crystal, symmetry, system, method, remark, result, experimental value
Hg3Zn3S5Se, P3m1, +2% biaxial strain in the (0001) plane, DFT-PBEsol, -, strain normal to the (0001) plane -1.452 %, -
MoTe2, -, "sheet, +0.75% uniaxial strain in its plane, at right angles to a shortest lattice vector", DFT (LDA), -, work function 4.70 eV, -
4H-zinc sulfide, -, "biaxial ε_∥ = -1.6%, (0001) plane", DFT-PBEsol, -, lowest optical phonon at the zone centre (negative if imaginary) 47.78 cm⁻¹, -
tetragonal Mn2PCl, P4mm, -, rev-vdW-DF2, doubtful, density of states within about 0.4 eV of the Fermi level 0.456 states/eV per atom, -
InGaSe2, R3m, -, SevenNet-0+D3(BJ) (machine-learned potential), -, elastic constant C44 7.91 GPa, -
hexagonal TaMoS2Se2, P-6m2, -, DFT (r2SCAN), doubtful: it includes the strain energy of another functional's geometry, formation energy -0.88 eV per atom, -
monoclinic HfZr3TiN5, Cm, +2.4% axial strain along [001] at fixed cross-section, DFT-PBEsol, -, "density of states within about 0.2 eV of the Fermi level 0.371 states/eV per atom; energy relative to the unstrained cell 8.507 meV/atom; uniaxial stress, positive in tension 10.10 GPa", -
rhombohedral ordered Cd0.125Zn0.875Te, R3m, -, PBE+D4, -, hole mass (harmonic mean over directions) 0.283 m_e, -
tetragonal LiAgIn2Te4, I-4, -, PET-OMAD-S (machine-learned potential), -, formation energy -0.40 eV per atom, -
tetragonal NaSrV2O6, P4/mmm, -, PBE+U, -, largest spin moment on one atom 0.680 μB, -
tetragonal yttrium niobate, P-4m2, -, AM05, doubtful, electron effective mass 0.60 electron masses, -
MnAu, Pm-3m, -, DFT (LDA), not the ground state, density of states within about 0.2 eV of the Fermi level 0.745 states/eV per atom; mean Fermi velocity 5.294 10⁵ m/s; spin polarisation near the Fermi level -54.51 %; largest spin moment on one atom 3.733 μB, "MnAu (body-centred tetragonal, c/a < 1, P4/mmm): ordered moment = 4.2 μB (for Mn)"